Computed values

1. MgZnO₂, Pmc2₁ phase, with 6.25% of O replaced by F (2.6 × 10^21 cm^-3), ordered alloy, periodic array of neutral dopants, site beside 2 Mg and 2 Zn, at the undoped r2SCAN lattice, site symmetry m: DFT (r2SCAN) (remark: not checked against measurements; another form is close in energy, and other methods may prefer it) SOC-induced change in EF − E_CBM (undoped host, rigid-band approximation, same electron concentration) -0.001 eV
2. α-cristobalite SiO2(101) with 4.9 single silanols per nm², etch step (*O)3SiF + HF(g) + NH3(g) → (*O)2SiF2 + *OH + NH3(g) (HF breaking the Si-O back bond, with NH3 as the proton's relay), 1.63 nm² cell: r²SCAN+rVV10 (remark: not checked against measurements; a proton is already shared or passed in the adsorbed state) ΔEco-ads of the two molecules prior to reaction (negative means binding) -1.67 eV
3. Mo [Im-3m], Cu-F pair (Cu on Mo's site and F off-centre on a vacant Mo site), 108-site supercell: DFT (r2SCAN) (remark: not checked against measurements; may include binding to the vacancy beside F; the interaction reaches far, so further shells and periodic images may matter; only an order of magnitude, with no vibrational entropy) log10 of the equilibrium association constant K = [XY]/([X][Y]) in dilute solution at 100 °C (pair and free-solute concentrations per host atom) 8.1, log10 of the equilibrium association constant K = [XY]/([X][Y]) in dilute solution at 400 °C (pair and free-solute concentrations per host atom) 4.8
4. w-aluminum nitride, Niᵢ, charge state +1, 1 unpaired electron: DFT-PBEsol (remark: sensitive to a small gap between the defect's levels) k_stretch(Ni–N) for the 4th nearest N -1.1 eV/Å²
5. baddeleyite-type hafnia, Hᵢ-Va(O) complex, O site with 3 Hf ligands, mean bond length 2.08 Å, net spin moment 1 μB when the charge is 0 and 0 μB when it is -1, metastable geometry at charge -1: HSE06 + one-dimensional multiphonon theory (remark: one charge is never the lowest (negative U); one vibration describes it poorly; other routes probably dominate; such values missed their lab check badly, and real capture can be far faster) direct multiphonon-emission cross section for conduction-band electron capture at room temperature, q = 0 1.4e-17 cm², direct multiphonon-emission cross section for conduction-band electron capture at 150 K, q = 0 7.8e-19 cm², direct multiphonon-emission cross section for conduction-band electron capture at 450 K, q = 0 3.5e-17 cm², direct multiphonon electron capture coefficient at room temperature for the defect in charge state 0 1.3e-10 cm³/s, activation energy of the electron capture cross-section near 300 K, charge state 0 0.07 eV
6. silicon carbide (SiC) [P6₃mc], C on the Si sublattice at the C-terminated core of the Frank partial dislocation of vacancy character, 4H, 1/4[0001] Burgers vector, ⟨11-20⟩ line, (0001) fault, lowest core configuration found, one defect per 12.3 Å of dislocation line: DFT (r2SCAN) (remark: not checked against measurements) charge transition level ε(+2/+1) at the dislocation core, relative to the bulk VBM 0.79 eV, charge transition level ε(+1/0) at the dislocation core, relative to the bulk VBM 1.02 eV
7. HZO (HfZrO₄) [Pc], C(O)-C(O) complex, polar orthorhombic phase, Hf and Zr in alternate (001) planes, charge +1, spin 1/2, on the O site with 2 Hf and 2 Zr at a mean 2.19 Å and the O site with 2 Hf and 2 Zr at a mean 2.19 Å, about C1 symmetry, nucleus: Zr with 6 O at 1.97 to 2.43 Å and 2 C at 2.28 to 2.32 Å, 2.28 Å from the atom with the most spin: hybrid DFT (HSE06) (remark: hardly checked against measurements for such a metal; this charge is never the stable one; much of the isotropic part may be the PAW potential's error; the isotropic part is numerically unsure by about 3 MHz; the orbital term is left out, and may be large; the isotropic part lacks core polarization) isotropic component of the ⁹¹Zr hyperfine tensor 27.3 MHz
8. a-Al₂O₃ with a surface fluorine concentration of 7.2 at./nm², etch step *AlF2 + *O + HF(g) + H2O(g) → *AlF2-F + *O-H + H2O(g), where F is shared with Al (HF splitting its H-F bond over AlF2 and O, with H2O as the proton's relay), initial bonded neighbors of the site's Al atom: F 1.65 Å, F 1.72 Å, O 1.79 Å, O 1.82 Å, 1.11 nm² slab cell: HSE06-D3(BJ)//r²SCAN+rVV10 (remark: not checked against measurements; a better way to the gas may need less; one patch of a glass that a learned potential made; one site of one small amorphous model; other bonds change too; the surface is metastable, as it has a lower form) E_des of the gaseous product 0.93 eV